DFT results

RPBE//rev-vdW-DF2 run on reaction ScCl3* + H* → ScCl2* + HCl* on the Al/Sc-terminated Al3Sc(111) surface (remark: this method puts whole depositions too far uphill) finished: reaction energy (each species adsorbed separately) = 2.28 eV
r2SCAN+rVV10//rev-vdW-DF2 run on the reaction HCl* → Cl* + H* on Cu(111) (remark: not checked against measurements) finished: reaction energy (each species adsorbed separately) = -1.51 eV
r2SCAN+rVV10//rev-vdW-DF2 run on reaction Ti(N(CH3)2)2(Cp)* → Ti(N(CH3)2)2* + (Cp)* on Al-terminated Al3Ti(110) (remark: this method puts whole depositions too far uphill; may include the slab's own magnetism) finished: reaction energy (each species adsorbed separately) = 0.52 eV
rev-vdW-DF2 run on bond scission of adsorbed W(CH3)5 that gives W(CH3)4* and CH3* on Si-terminated WSi2(112) with the tetragonal crystal structure (remark: this method puts whole depositions too far uphill) finished: reaction energy (each species adsorbed separately) = -2.16 eV
r2SCAN on r2SCAN+rVV10 geometries run on Si28B6P4O75 glass (a borophosphosilicate with Si, B and P in the atomic proportions 14:3:2), reaction Si-O + HF → Si-F + H-O of one molecule with one Si-O bond, for cleavage of one 1.63 Å bond selected for a low transition-state energy, where the attacked Si has 4 O neighbors and the departing O has 2 Si neighbors, with an Si–O–Si angle of 126° (remark: the same calculation in r2SCAN+rVV10 missed its lab check on reaction energies; the glass is a bond-switching model) finished: reaction energy (from the free gas and the empty glass, negative if favourable) = -0.23 eV
r2SCAN on r2SCAN+rVV10 geometries run on amorphous Hf2Si2O5N2, reaction Si-N + H2O → Si-OH + H-N of one molecule with one Si-N bond, lowest found in a search over such bonds (remark: the same calculation in r2SCAN+rVV10 missed its lab check on reaction energies; a learned potential made the glass; the search is unsure in glasses with a metal) finished: reaction energy (from the free gas and the empty glass, negative if favourable) = -2.15 eV
HSE06-D3(BJ)//r2SCAN+rVV10 run on amorphous SiO2 with 4.1 OH per 100 Å² of surface, reaction O-H* + Hf(OtBu)4 → O-Hf(OtBu)3* + tBuOH (Hf(OtBu)4 = tetrakis(tert-butoxo)hafnium) at a full inhibitor layer of (dimethylamino)trimethylsilane (bound by SiMe3(NMe2) + H* → SiC3H9* + C2H7N; 2.8 per nm²), 1.45 nm² supercell (remark: not checked against measurements; one patch of a glass that a learned potential made; the slab has a lower form) finished: reaction energy (from the separated reactants to the separated products) = 1.01 eV
rev-vdW-DF2 run on Ta(NH2)F4* → Ta(NH)F4* + H* on the N-terminated ε-TaN(10-11) surface (remark: this method puts whole depositions too far uphill) finished: reaction energy (each species adsorbed separately) = -0.95 eV
ωB97M-V//r2SCAN+rVV10 run on H-terminated Ge(100)-(2×1), one H per surface dimer atom, reaction Ge-H* + SiH3Me → Ge-SiH2Me* + H2 (SiH3Me = methylsilane), 1.28 nm² supercell (remark: not checked against measurements; other bonds change too) finished: reaction energy (from the separated reactants to the adsorbed products) = -0.37 eV, reaction energy (from the separated reactants to the separated products) = -0.29 eV, desorption energy of the gaseous product = 0.07 eV
rev-vdW-DF2 run on the reaction cyclo[C(CHC)CCCHCHCH]* + O* → cyclo[C(CC)CCCHCHCH]* + OH* on Mo(321) (remark: not checked against measurements) finished: reaction energy (each species adsorbed separately) = 0.59 eV
r2SCAN+rVV10//rev-vdW-DF2 run on SiH2_ads → SiH_ads + H_ads on silicon-terminated NbSi2(10-12) (remark: not checked against measurements) finished: reaction energy (each species adsorbed separately) = -0.47 eV
RPBE//rev-vdW-DF2 run on reaction H2* → 2 H* on Si-terminated TaSi2(10-12) (remark: not checked against measurements) finished: reaction energy (each species adsorbed separately) = -0.44 eV
r2SCAN+rVV10//rev-vdW-DF2 run on the reaction CoCp(CO)* → Co(CO)* + (Cp)* on Si-terminated CoSi2(111) (remark: this method puts whole depositions too far uphill) finished: reaction energy (each species adsorbed separately) = -0.48 eV
optB88-vdW//rev-vdW-DF2 run on SiH2F* → SiHF* + H* on W(110) (remark: not checked against measurements) finished: reaction energy (each species adsorbed separately) = -0.34 eV
rev-vdW-DF2//r2SCAN+rVV10 run on clean amorphous InGaZnO4 surface, reaction HfCl3* → HfCl2* + Cl* (further dissociation; following HfCl4 → HfCl3* + Cl*; the grafted Hf is bonded to three O of the surface), 1.16 nm² supercell (remark: not checked against measurements; one patch of a glass that a learned potential made) finished: reaction energy (to the product, at the best site found) = -0.16 eV
ωB97M-V//r2SCAN+rVV10 run on amorphous Si2N2O functionalized with NH2 at 1.7/nm², OH at 3.4/nm² and NH at 3.4/nm², reaction N-H* + Ru(EtCp)2 → N-Ru(EtCp)* + EtCpH (Ru(EtCp)2 = bis(ethylcyclopentadienyl)ruthenium), 1.18 nm² supercell (remark: not checked against measurements; its edge-sharing tetrahedra may be unusually reactive; one patch of a glass that a learned potential made; the slab has a lower form) finished: reaction energy (from the separated reactants to the adsorbed products) = 0.81 eV, reaction energy (from the separated reactants to the separated products) = 2.61 eV, reaction energy (from the separated reactants to the separated products, with the surface annealed) = 2.13 eV, desorption energy of the gaseous product = 1.80 eV
optB88-vdW//rev-vdW-DF2 run on the reaction CH3CO* → CH2CO* + H* on Ni(111) (remark: not checked against measurements) finished: reaction energy (each species adsorbed separately) = 0.32 eV
RPBE//rev-vdW-DF2 run on CH2NH2(a) → CH2NH(a) + H(a) on the Si-terminated (112) face of the tetragonal polymorph of MoSi2 (remark: not checked against measurements) finished: reaction energy (each species adsorbed separately) = -0.16 eV
optB88-vdW//rev-vdW-DF2 run on the reaction NH2NH* → NHNH* + H* on Ir(111) (remark: not checked against measurements) finished: reaction energy (each species adsorbed separately) = 0.23 eV
HSE06-D3(BJ)//r2SCAN+rVV10 with a CCSD(T) cluster correction run on otherwise H-covered Si(001)-2×1, reaction Cl* + H* → HCl(g) (recombinative desorption) at the two atoms of one dimer (Si-Cl and Si-H), 2.36 nm² cell (remark: not checked against measurements) finished: reaction energy (to the separated products) = 2.99 eV
rev-vdW-DF2 run on AlH2_ads → AlH_ads + H_ads on aluminum-terminated RuAl(100) (remark: this method puts whole depositions too far uphill) finished: reaction energy (each species adsorbed separately) = 0.51 eV
r2SCAN+rVV10//rev-vdW-DF2 run on elementary step CCHCHCHCC* + * → CCHCHCHC* + C* on Rh(111) (remark: not checked against measurements; the slab's lower magnetic state isn't used) finished: reaction energy (each species adsorbed separately) = -0.67 eV
rev-vdW-DF2 on r2SCAN+rVV10 geometries run on Si32P4O74 supercell representing PSG with Si/P = 8, reaction Si-O + H2 → Si-H + H-O of one molecule with one Si-O bond, lowest obtained in a survey of bonds of the same type (remark: the same calculation in r2SCAN+rVV10 missed its lab check on reaction energies; the glass is a bond-switching model) finished: reaction energy (from the free gas and the empty glass, negative if favourable) = 0.66 eV
HSE06-D3(BJ)//r2SCAN+rVV10 run on otherwise clean Si0.5Ge0.5(001)-(2×1) coherently strained to Si (−2.0% strain), reaction PH* → P* + H* (decomposition of an adsorbed fragment; the group's H moves to a surface Si atom that is two bonds from its site) bridging the two atoms of one dimer (Si and Si), 2.36 nm² surface cell (remark: not checked against measurements; one random arrangement of the alloy; the path was followed in a higher electronic state) finished: reaction energy = 0.09 eV
rev-vdW-DF2 run on elementary step Si2H6(ads) + Cl(ads) → SiH3SiH2(ads) + HCl(ads) on the Si-terminated (110) surface of Mo3Si (remark: not checked against measurements; an adsorbate has partly split) finished: reaction energy (each species adsorbed separately) = 0.45 eV
r2SCAN+rVV10//rev-vdW-DF2 run on reaction Ru(PhEt)(chd)* → Ru(cyclo[CH2CHCHCHCHCH])(PhEt)* + H* on Ru(10-15), PhEt: ethylbenzene, chd: 1,3-cyclohexadiene (remark: this method puts whole depositions too far uphill; a bond is so stretched that an adsorbate may be little more than its pieces) finished: reaction energy (each species adsorbed separately) = -0.52 eV
r2SCAN on r2SCAN+rVV10 geometries run on fluorinated silicate glass (SiOF) containing 7 at.% F (Si36F8O68 cell), reaction Si-F + H2O → Si-OH + HF of one molecule with one Si-F bond, cleavage of one 1.58 Å bond chosen for a low-lying product, between an attacked Si bonded to 1 F and 3 O and a leaving F bonded to 1 Si (remark: the same calculation in r2SCAN+rVV10 missed its lab check on reaction energies; the glass is a bond-switching model) finished: reaction energy (from the free gas and the empty glass, with the by-product removed to the gas, negative if favourable) = 0.29 eV
RPBE//rev-vdW-DF2 run on reaction Rh(CH3)(PF3)2* + H* → Rh(PF3)2* + CH4* on the Al/Rh-terminated RhAl(110) surface (remark: this method puts whole depositions too far uphill) finished: reaction energy (each species adsorbed separately) = -1.16 eV
rev-vdW-DF2//r2SCAN+rVV10 run on clean TiN(100), reaction [C4H4N]* + Ru(EtCp)2 → EtCp* + [C4H4N]Ru(EtCp)* (Ru(EtCp)2 = bis(ethylcyclopentadienyl)ruthenium) at a full inhibitor layer of pyrrole (bound by pyrrole → C4H4N* + ½ H2; 3.9 per nm²), 1.78 nm² supercell (remark: not checked against measurements) finished: reaction energy (from the separated reactants to the adsorbed products) = 1.79 eV
r2SCAN+rVV10 run on amorphous HfO2 with 6.7 OH per 100 Å² of surface, reaction [C2H5O]* + Hf(OtBu)4 → OtBu* + [C2H5O]Hf(OtBu)3 (Hf(OtBu)4 = tetrakis(tert-butoxo)hafnium) at a full inhibitor layer of ethanol (bound by EtOH + OH* → C2H5O* + H2O; 5.9 per nm²), 1.19 nm² supercell (remark: not checked against measurements; in the adsorbed product the ligand only bridges to the surface; one patch of a glass that a learned potential made) finished: reaction energy (from the separated reactants to the adsorbed products) = 1.57 eV
r2SCAN+rVV10//rev-vdW-DF2 run on AlH3Br* dissociation to AlH3* + Br* on the (110) face of the γ phase of TiAl, Al-terminated (remark: this method puts whole depositions too far uphill; a bond is so stretched that an adsorbate may be little more than its pieces; the slab's lower magnetic state isn't used) finished: reaction energy (each species adsorbed separately) = 0.63 eV
optB88-vdW//rev-vdW-DF2 run on reaction Co(Me-amd)2* + H* → Co(Me-amd)* + HMe-amd* on Al/Co-terminated CoAl(110), HMe-amd: N,N'-dimethylacetamidine, Me-amd: N,N'-dimethylacetamidinate (remark: this method puts whole depositions too far uphill) finished: reaction energy (each species adsorbed separately) = 0.49 eV